Computed values

crystal	symmetry	method	energy of formation [eV/atom]	expt.
Mg2Cu4S3Se3	P3m1	DFT (PBEsol)	-0.45	-
Cd5HgSe6	P-3m1	DFT-LDA	-0.39	-
rocksalt SSc	Fm-3m	r2SCAN meta-GGA	-2.12	formation enthalpy = -413 kJ/mol (NaCl type, 298 K)
Ca2O6SnZr	Amm2	DFT (PBEsol)	-2.77	-